DFT results

Crystal, System, Method, Remark, Result
reaction TiCpCl3* → Ti(cyclo[CCHCHCHCH])Cl3* + H* on Si/Ti-terminated C54-TiSi2(131) (axes a < b < c), -, harmonic transition-state theory on rev-vdW-DF2, "this method missed its lab check on barriers; the barrier may be too low, as DFT didn't follow the whole path; a much lower path may exist; it probably has a faster way to split", log10 of the forward rate constant in s⁻¹ (200 °C) -4.8; log10 of the forward rate constant in s⁻¹ (300 °C) -1.8; log10 of the forward rate constant in s⁻¹ (400 °C) 0.3; log10 of the reaction probability per collision from the gas (300 °C) 0.0
elementary step CH₃CH(CH₃)OH* → CH₃C(CH₃)OH* + H* on N(CH₃)₂-covered Mo(110) with 4.5 preadsorbed N(CH₃)₂ per nm², A = 1.12 nm², harmonic transition-state theory on optB88-vdW//rev-vdW-DF2, "the same calculation in rev-vdW-DF2 missed its lab check on clean surfaces' barriers; the layer rearranges into a higher form than its reference, and a lower one may exist; may be too fast, as any rise to the separated fragments isn't counted", "log10 of the forward rate constant in s⁻¹ (200 °C) -6.9; log10 of the forward rate constant in s⁻¹ (300 °C) -3.9; log10 of the forward rate constant in s⁻¹ (400 °C) -1.7; log10 of the reaction probability per collision from the gas (300 °C, if the layer doesn't block it) -16.0"
bond scission step c-[C(CO)CHCHCHCH]* → c-[CCHCHCHCH]* + CO* on Ir(100), -, harmonic transition-state theory on rev-vdW-DF2, this method missed its lab check on barriers, "log10 of the forward rate constant in s⁻¹ (200 °C) 6.6; log10 of the forward rate constant in s⁻¹ (300 °C) 7.8; log10 of the forward rate constant in s⁻¹ (400 °C) 8.7; log10 of the backward rate constant in s⁻¹ (300 °C, per site at unit coverages) 2.2; log10 of the reaction probability per collision from the gas (300 °C) 0.0"
the reaction Al(N(CH3)2)3* → Al(N(CH3)2)2* + N(CH3)2* on Al/Ni-terminated NiAl(110) precovered with 2.4 dmap per nm², "1.64 nm² cell, dmap: 1-dimethylamino-2-propoxide", harmonic transition-state theory on optB88-vdW//rev-vdW-DF2, "the same calculation in rev-vdW-DF2 missed its lab check on clean surfaces' barriers; the surface itself rearranges; the layer rearranges into a higher form than its reference, and a lower one may exist; the layer has a lower arrangement that the search missed; may be too fast, as any rise to the separated fragments isn't counted", log10 of the forward rate constant in s⁻¹ (200 °C) 4.9; log10 of the forward rate constant in s⁻¹ (300 °C) 6.4; log10 of the forward rate constant in s⁻¹ (400 °C) 7.5